First-principles data

With PW6B95-D3(BJ)//ωB97X-D3(BJ), we obtain for the reactant complex of the gas-phase ligand exchange MoHCp(CO)3 + Al(CH3)3 → MoH(CH3)(CO)3 + Al(CH3)2Cp (singlet) (remark: not checked against measurements) an enthalpy at 298 K relative to the separated reactants of -40.8 kJ/mol.